Simulation summary

At the r2SCAN+rVV10//rev-vdW-DF2 level, the reaction Ni(CH2CHCH2)2(g) → Ni(s) + 2 C2H2(g) + 2 CH3(g) (remark: this method missed its lab check, putting depositions too far uphill) shows an E_elec(products) − E_elec(reactants) of 6.44 eV, a Gibbs free energy of reaction at 200 °C and 1 bar partial pressure of each gas of 3.73 eV, a Gibbs free energy of reaction at 300 °C and 1 bar partial pressure of each gas of 3.25 eV and a Gibbs free energy of reaction at 400 °C and 1 bar partial pressure of each gas of 2.76 eV.
At the rev-vdW-DF2 level, the reaction 4 Al(CH3CH(CH2)CH3)3(g) + ZrCpCl3(g) → ZrAl3(s) + AlCl3(g) + 8/3 CH3CH(CH3)CH3(g) + 28/3 CH3C(CH2)CH3(g) + 5/3 CH3CCH(g) + 5/2 H2(g) (remark: this method missed its lab check, putting depositions too far uphill) shows an E_elec(products) − E_elec(reactants) of 7.25 eV, a Gibbs free energy of reaction at 200 °C and 1 bar partial pressure of each gas of -2.65 eV, a Gibbs free energy of reaction at 300 °C and 1 bar partial pressure of each gas of -4.47 eV and a Gibbs free energy of reaction at 400 °C and 1 bar partial pressure of each gas of -6.29 eV.
At the r2SCAN+rVV10//rev-vdW-DF2 level, the reaction TiCl4(g) + 11/6 (CH3)2NNH2(g) → TiN(s) + 11/6 CH3NCH2(g) + 1/6 N2(g) + 4 HCl(g) + 1/2 NH3(g) (remark: this method missed its lab check, putting depositions too far uphill) shows an E_elec(products) − E_elec(reactants) of 1.83 eV, a Gibbs free energy of reaction at 200 °C and 1 bar partial pressure of each gas of -1.18 eV, a Gibbs free energy of reaction at 300 °C and 1 bar partial pressure of each gas of -1.69 eV and a Gibbs free energy of reaction at 400 °C and 1 bar partial pressure of each gas of -2.20 eV.
According to optB88-vdW//rev-vdW-DF2, the reaction 1/3 [CuCl]3(g) + 1/4 (CH3)2NNH2(g) → Cu(s) + 1/4 CH2NH(g) + 1/4 HCN(g) + HCl(g) (remark: this method missed its lab check, putting depositions too far uphill) has an E_elec(products) − E_elec(reactants) of 0.34 eV, a Gibbs free energy of reaction at 200 °C and 1 bar partial pressure of each gas of -0.37 eV, a Gibbs free energy of reaction at 300 °C and 1 bar partial pressure of each gas of -0.49 eV and a Gibbs free energy of reaction at 400 °C and 1 bar partial pressure of each gas of -0.61 eV.
According to rev-vdW-DF2, the reaction HfCp2Cl2(g) + 22/7 SiH2I2(g) → HfSi(s) + 10/7 CpH(g) + SiI4(g) + 10/7 C2H4(g) + 8/7 SiI2(g) + 2 HCl(g) (remark: this method missed its lab check, putting depositions too far uphill) has an E_elec(products) − E_elec(reactants) of 4.81 eV, a Gibbs free energy of reaction at 200 °C and 1 bar partial pressure of each gas of 2.92 eV, a Gibbs free energy of reaction at 300 °C and 1 bar partial pressure of each gas of 2.51 eV and a Gibbs free energy of reaction at 400 °C and 1 bar partial pressure of each gas of 2.11 eV.
At the rev-vdW-DF2 level, the reaction Ir(hfac)(CO)2(g) + 8 O3(g) + 5/2 H2(g) → Ir(s) + 5 CO2(g) + 2 CO(g) + 8 O2(g) + 6 HF(g) (hfac: hexafluoroacetylacetonate) (remark: this method missed its lab check, putting depositions too far uphill) shows an E_elec(products) − E_elec(reactants) of -28.65 eV, a Gibbs free energy of reaction at 200 °C and 1 bar partial pressure of each gas of -35.27 eV, a Gibbs free energy of reaction at 300 °C and 1 bar partial pressure of each gas of -36.69 eV and a Gibbs free energy of reaction at 400 °C and 1 bar partial pressure of each gas of -38.09 eV.
At the r2SCAN+rVV10//rev-vdW-DF2 level, the reaction TiI4(g) + 3 Si2H6(g) → TiSi2(s) + SiI4(g) + 3 H2(g) + 3 SiH4(g) (remark: this method missed its lab check, putting depositions too far uphill) shows an E_elec(products) − E_elec(reactants) of -0.39 eV, a Gibbs free energy of reaction at 200 °C and 1 bar partial pressure of each gas of -1.75 eV, a Gibbs free energy of reaction at 300 °C and 1 bar partial pressure of each gas of -2.00 eV and a Gibbs free energy of reaction at 400 °C and 1 bar partial pressure of each gas of -2.25 eV.
At the rev-vdW-DF2 level, the reaction CoCp(CO)2(g) + 1/6 (CH3)2NNH2(g) → Co(s) + CpH(g) + 1/3 HCN(g) + 2 CO(g) (remark: this method missed its lab check, putting depositions too far uphill) shows an E_elec(products) − E_elec(reactants) of 2.26 eV, a Gibbs free energy of reaction at 200 °C and 1 bar partial pressure of each gas of 0.54 eV, a Gibbs free energy of reaction at 300 °C and 1 bar partial pressure of each gas of 0.21 eV and a Gibbs free energy of reaction at 400 °C and 1 bar partial pressure of each gas of -0.10 eV.
According to optB88-vdW//rev-vdW-DF2, the reaction of W(CH3)6(g) with 3/4 (CH3)3CNH2(g) to give W(s), 3 CH3CH2CH3(g) and 3/4 NH3(g) (remark: this method missed its lab check, putting depositions too far uphill) has an E_elec(products) − E_elec(reactants) of -4.94 eV, a Gibbs free energy of reaction at 200 °C and 1 bar partial pressure of each gas of -6.06 eV, a Gibbs free energy of reaction at 300 °C and 1 bar partial pressure of each gas of -6.32 eV and a Gibbs free energy of reaction at 400 °C and 1 bar partial pressure of each gas of -6.56 eV.
According to RPBE//rev-vdW-DF2, the reaction Rh(EtCp)(chd)(g) + 7/2 N2H4(g) → Rh(s) + C6H6(g) + 7 HCN(g) + 9 H2(g) (chd: 1,3-cyclohexadiene) (remark: this method missed its lab check, putting depositions too far uphill) has an E_elec(products) − E_elec(reactants) of 6.90 eV, a Gibbs free energy of reaction at 200 °C and 1 bar partial pressure of each gas of -3.91 eV, a Gibbs free energy of reaction at 300 °C and 1 bar partial pressure of each gas of -5.65 eV and a Gibbs free energy of reaction at 400 °C and 1 bar partial pressure of each gas of -7.42 eV.
According to rev-vdW-DF2, the reaction Sc(Me-amd)3(g) + 1/2 Si2H6(g) → ScSi(s) + 3 C2H4(g) + 6 HCN(g) + 6 H2(g) (Me-amd: N,N'-dimethylacetamidinate) (remark: this method missed its lab check, putting depositions too far uphill) has an E_elec(products) − E_elec(reactants) of 14.39 eV, a Gibbs free energy of reaction at 200 °C and 1 bar partial pressure of each gas of 3.62 eV, a Gibbs free energy of reaction at 300 °C and 1 bar partial pressure of each gas of 1.73 eV and a Gibbs free energy of reaction at 400 °C and 1 bar partial pressure of each gas of -0.16 eV.
At the RPBE//rev-vdW-DF2 level, the overall reaction 5 Mo(CO)6(g) + 6 SiH2I2(g) → Mo5Si3(s) + 3 SiI4(g) + 30 CO(g) + 6 H2(g) (remark: this method missed its lab check, putting depositions too far uphill) shows an E_elec(products) − E_elec(reactants) of 20.04 eV, a Gibbs free energy of reaction at 200 °C and 1 bar partial pressure of each gas of 0.21 eV, a Gibbs free energy of reaction at 300 °C and 1 bar partial pressure of each gas of -3.54 eV and a Gibbs free energy of reaction at 400 °C and 1 bar partial pressure of each gas of -7.25 eV.
According to r2SCAN+rVV10//rev-vdW-DF2, the reaction 6 MoF5(g) → Mo(s) + 5 MoF6(g) (remark: this method missed its lab check, putting depositions too far uphill) has an E_elec(products) − E_elec(reactants) of -2.60 eV, a Gibbs free energy of reaction at 200 °C and 1 bar partial pressure of each gas of -0.38 eV, a Gibbs free energy of reaction at 300 °C and 1 bar partial pressure of each gas of 0.06 eV and a Gibbs free energy of reaction at 400 °C and 1 bar partial pressure of each gas of 0.50 eV.
At the r2SCAN+rVV10//rev-vdW-DF2 level, the reaction 13/3 ScSi(s) + ScCp2Cl(g) → 1/3 ScCl3(s) + 5 ScH2(s) + 13/3 SiC(s) + 17/3 C(s) (remark: this method missed its lab check, putting depositions too far uphill) shows an E_elec(products) − E_elec(reactants) of -6.31 eV, a Gibbs free energy of reaction at 200 °C and 1 bar partial pressure of each gas of -5.44 eV, a Gibbs free energy of reaction at 300 °C and 1 bar partial pressure of each gas of -5.07 eV and a Gibbs free energy of reaction at 400 °C and 1 bar partial pressure of each gas of -4.70 eV.
At the optB88-vdW//rev-vdW-DF2 level, the reaction Co(acac)2(g) + Si2H6(g) → CoSi2(s) + 2 CH3CCH(g) + 2 HCHO(g) + 2 CO(g) + 4 H2(g) (acac: acetylacetonate) (remark: this method missed its lab check, putting depositions too far uphill) shows an E_elec(products) − E_elec(reactants) of 6.77 eV, a Gibbs free energy of reaction at 200 °C and 1 bar partial pressure of each gas of 0.45 eV, a Gibbs free energy of reaction at 300 °C and 1 bar partial pressure of each gas of -0.69 eV and a Gibbs free energy of reaction at 400 °C and 1 bar partial pressure of each gas of -1.83 eV.
According to r2SCAN+rVV10//rev-vdW-DF2, the reaction 19 Mo2N(s) + MoH2Cp2(g) → 10 Mo2C(s) + 19 MoN(s) + 6 H2(g) (remark: this method missed its lab check, putting depositions too far uphill) has an E_elec(products) − E_elec(reactants) of -7.17 eV, a Gibbs free energy of reaction at 200 °C and 1 bar partial pressure of each gas of -10.00 eV, a Gibbs free energy of reaction at 300 °C and 1 bar partial pressure of each gas of -10.34 eV and a Gibbs free energy of reaction at 400 °C and 1 bar partial pressure of each gas of -10.66 eV.
At the RPBE//rev-vdW-DF2 level, the reaction PtF6(g) + 3 Zn(C2H5)2(g) → Pt(s) + 3 Zn(g) + 6 C2H4(g) + 6 HF(g) (remark: this method missed its lab check, putting depositions too far uphill) shows an E_elec(products) − E_elec(reactants) of -3.15 eV, a Gibbs free energy of reaction at 200 °C and 1 bar partial pressure of each gas of -10.47 eV, a Gibbs free energy of reaction at 300 °C and 1 bar partial pressure of each gas of -11.90 eV and a Gibbs free energy of reaction at 400 °C and 1 bar partial pressure of each gas of -13.32 eV.
At the RPBE//rev-vdW-DF2 level, the reaction 22 TiSi(s) + Ti(CH3)2Cp2(g) → 11 TiSi2(s) + 12 TiC(s) + 8 H2(g) (remark: this method missed its lab check, putting depositions too far uphill) shows an E_elec(products) − E_elec(reactants) of -1.63 eV, a Gibbs free energy of reaction at 200 °C and 1 bar partial pressure of each gas of -7.35 eV, a Gibbs free energy of reaction at 300 °C and 1 bar partial pressure of each gas of -8.15 eV and a Gibbs free energy of reaction at 400 °C and 1 bar partial pressure of each gas of -8.95 eV.
According to RPBE//rev-vdW-DF2, the reaction Ru(cymene)(chd)(g) + O2(g) → Ru(s) + cyclo[C(C(CH2)(CH3))CHCHC(CH3)CHCH](g) + C6H6(g) + 2 H2O(g) (chd: 1,3-cyclohexadiene, cymene: p-cymene) (remark: this method missed its lab check, putting depositions too far uphill) has an E_elec(products) − E_elec(reactants) of -4.81 eV, a Gibbs free energy of reaction at 200 °C and 1 bar partial pressure of each gas of -6.53 eV, a Gibbs free energy of reaction at 300 °C and 1 bar partial pressure of each gas of -6.88 eV and a Gibbs free energy of reaction at 400 °C and 1 bar partial pressure of each gas of -7.22 eV.
At the RPBE//rev-vdW-DF2 level, the reaction Ni(EtCp)2(g) + 4 AlH3(N(CH3)3)(g) → NiAl3(s) + Al(EtCp)(g) + EtCpH(g) + 4 N(CH3)3(g) + 11/2 H2(g) (EtCpH: 1-ethylcyclopentadiene) (remark: this method missed its lab check, putting depositions too far uphill) shows an E_elec(products) − E_elec(reactants) of -2.76 eV, a Gibbs free energy of reaction at 200 °C and 1 bar partial pressure of each gas of -6.76 eV, a Gibbs free energy of reaction at 300 °C and 1 bar partial pressure of each gas of -7.55 eV and a Gibbs free energy of reaction at 400 °C and 1 bar partial pressure of each gas of -8.35 eV.
At the RPBE//rev-vdW-DF2 level, the reaction of gaseous MoCl5 with 11/3 equivalents of gaseous SiH3CH3 to give solid MoSi2, 5/3 SiCl3CH3(g), 9/2 H2(g) and 2 CH4(g) (remark: this method missed its lab check, putting depositions too far uphill) shows an E_elec(products) − E_elec(reactants) of -5.36 eV, a Gibbs free energy of reaction at 200 °C and 1 bar partial pressure of each gas of -6.83 eV, a Gibbs free energy of reaction at 300 °C and 1 bar partial pressure of each gas of -7.12 eV and a Gibbs free energy of reaction at 400 °C and 1 bar partial pressure of each gas of -7.42 eV.
According to RPBE//rev-vdW-DF2, the reaction TaF5(gas) + 13/4 SiH2Cl2(gas) ⟶ TaSi2(solid) + 5/4 SiF4(gas) + 13/2 HCl(gas) (remark: this method missed its lab check, putting depositions too far uphill) has an E_elec(products) − E_elec(reactants) of 2.74 eV, a Gibbs free energy of reaction at 200 °C and 1 bar partial pressure of each gas of 0.89 eV, a Gibbs free energy of reaction at 300 °C and 1 bar partial pressure of each gas of 0.52 eV and a Gibbs free energy of reaction at 400 °C and 1 bar partial pressure of each gas of 0.15 eV.
According to rev-vdW-DF2, the reaction 3 HfBr4(g) + 9/2 N2H4(g) → Hf3N4(s) + 3/2 N2(g) + 12 HBr(g) + 2 NH3(g) (remark: this method missed its lab check, putting depositions too far uphill) has an E_elec(products) − E_elec(reactants) of 1.92 eV, a Gibbs free energy of reaction at 200 °C and 1 bar partial pressure of each gas of -4.34 eV, a Gibbs free energy of reaction at 300 °C and 1 bar partial pressure of each gas of -5.29 eV and a Gibbs free energy of reaction at 400 °C and 1 bar partial pressure of each gas of -6.25 eV.
According to r2SCAN+rVV10//rev-vdW-DF2, Ni(CH2CHCH2)2(g) + 14/15 Si3H8(g) → NiSi2(s) + 4/5 SiH3CH2CHCH2(g) + 9/5 C2H4(g) + 29/15 H2(g) (remark: this method missed its lab check, putting depositions too far uphill) has an E_elec(products) − E_elec(reactants) of -2.25 eV, a Gibbs free energy of reaction at 200 °C and 1 bar partial pressure of each gas of -3.72 eV, a Gibbs free energy of reaction at 300 °C and 1 bar partial pressure of each gas of -4.02 eV and a Gibbs free energy of reaction at 400 °C and 1 bar partial pressure of each gas of -4.31 eV.
According to r2SCAN+rVV10//rev-vdW-DF2, the reaction 3 Al(CH3CH(CH2)CH3)3(g) + 2 NiCp(NO)(g) → Ni2Al3(s) + 2 CpH(g) + 9 CH3C(CH2)CH3(g) + 7/2 H2(g) + 2 NO(g) (remark: this method missed its lab check, putting depositions too far uphill) has an E_elec(products) − E_elec(reactants) of 5.52 eV, a Gibbs free energy of reaction at 200 °C and 1 bar partial pressure of each gas of -3.92 eV, a Gibbs free energy of reaction at 300 °C and 1 bar partial pressure of each gas of -5.62 eV and a Gibbs free energy of reaction at 400 °C and 1 bar partial pressure of each gas of -7.33 eV.
According to rev-vdW-DF2, the reaction 2 Ni(EtCp)2(g) + SiH2I2(g) → Ni2Si(s) + 4 cyclo[C(CHCH3)CHCHCHCH](g) + 3 H2(g) + I2(g) (remark: this method missed its lab check, putting depositions too far uphill) has an E_elec(products) − E_elec(reactants) of 2.40 eV, a Gibbs free energy of reaction at 200 °C and 1 bar partial pressure of each gas of -1.50 eV, a Gibbs free energy of reaction at 300 °C and 1 bar partial pressure of each gas of -2.18 eV and a Gibbs free energy of reaction at 400 °C and 1 bar partial pressure of each gas of -2.87 eV.